compound  symmetry  case  method  remark  result
rhombohedral ZnInGaO4  R3m, no. 160  vanadium incorporated on the In sublattice, ordered host, 1×10²⁰ defects per cm³ in charge state +2, excluding free-carrier scattering  PBEsol (partly with r2SCAN force constants) + T-matrix and Boltzmann transport  the same calculation in r2SCAN missed its lab check on dopants that give free carriers; the defect's scattering is probably a little low; the change in the bonds probably reaches beyond the atoms calculated; the real, disordered material conducts heat much less well  mode-averaged phonon-defect scattering rate at ν = 0.5 THz 0.082 ns⁻¹; mode-averaged phonon-defect scattering rate at ν = 1 THz 1.1 ns⁻¹; mode-averaged phonon-defect scattering rate at ν = 1.5 THz 6.2 ns⁻¹; mode-averaged phonon-defect scattering rate at ν = 2 THz 23 ns⁻¹; mode-averaged phonon-defect scattering rate at ν = 3 THz 100 ns⁻¹; mode-averaged phonon-defect scattering rate at ν = 4 THz 93 ns⁻¹
low quartz (SiO2)  -  C incorporated on the Si sublattice next to an O vacancy, charge -1, spin 1/2, about C1 symmetry, nucleus: O with 2 Si at 1.60 to 1.62 Å, 2.81 Å from the atom with the most spin  r2SCAN on HSE06 geometries  -  nuclear quadrupole coupling constant of ¹⁷O -4.77 MHz; integrated spin magnetization in the atom's Voronoi volume 0.021 electrons